DFT results

DFT (PBEsol) gives a neutral H interstitial in Sn3Ge3N8 [P-6] (28-atom cell) a M_tot per cell of 1 μ_B and a maximum spin magnetic moment on a single atom of 0.856 μ_B.
DFT (LDA) predicts that a neutral O vacancy (2-fold site) in MgV2O6 [C2/m] (27-atom cell) has a M_tot per cell of 2 μ_B and a maximum spin magnetic moment on a single atom of 1.859 μ_B.
SCAN gives an As_S center in magnesium thioindate [I4_1/amd, No. 141] (1 in 16) (remark: doubtful) a M_tot per cell of 0.333 μ_B and a maximum spin magnetic moment on a single atom of 0.103 μ_B.
DFT (PBE) gives a V_Ta^0 center in TaAsO5 [P4/nmm, No. 129] (28-atom cell) a M_tot per cell of 5 μ_B and a maximum spin magnetic moment on a single atom of 1.261 μ_B.
HSE06+D3(BJ) gives a v_S^0 center (site 2 of 4) in WMo2VS8 [Imm2, No. 44] (24-atom cell) a M_tot per cell of 1.975 μ_B and a maximum spin magnetic moment on a single atom of 0.874 μ_B.
r²SCAN+D3(BJ) gives a Li_i^0 center in Hf4ZrTi3S16 [P-3m1, No. 164] (24-atom cell) (remark: doubtful) a M_tot per cell of 0.365 μ_B and a maximum spin magnetic moment on a single atom of 0.070 μ_B.
DFT (r2SCAN) predicts that N substituting for O (site 1 of 4) in Sr3Ti2SnO9 [P4/mmm] (1 in 18) has a M_tot per cell of 1 μ_B and a maximum spin magnetic moment on a single atom of 0.507 μ_B.
DFT (PBE) predicts that O substituting for F in LiF2H [R-3m] (1 in 16) has a M_tot per cell of 1 μ_B.